Simulation summary

formula	case	theory	remark	result
uncovered (110) face of tungsten	C atom (bonded to 3 C, and to W of the surface) of intact adsorbed Pt(MeCp)Me3, at a coverage of 0.88/nm²	r2SCAN+rVV10	partly dissociated, with a bond stretched by over 18%; at best metastable, as a reacted form is lower	smallest bond length d(C–C) 1.45 Å; d_max(C–C) 1.50 Å; adsorbate–surface C–W bond length 2.63 Å; height above the topmost non-hydrogen atom of the adsorbate-free surface 2.2 Å
bare Ir(111)	C atom (bonded to 3 C) of intact adsorbed (1,5-cyclooctadiene)(ethylcyclopentadienyl)iridium, coverage 0.63 per nm²	r2SCAN+rVV10	partly dissociated, with a bond stretched by over 18%	smallest bond length d(C–C) 1.40 Å; d_max(C–C) 1.49 Å; height above the topmost non-hydrogen atom of the adsorbate-free surface 4.7 Å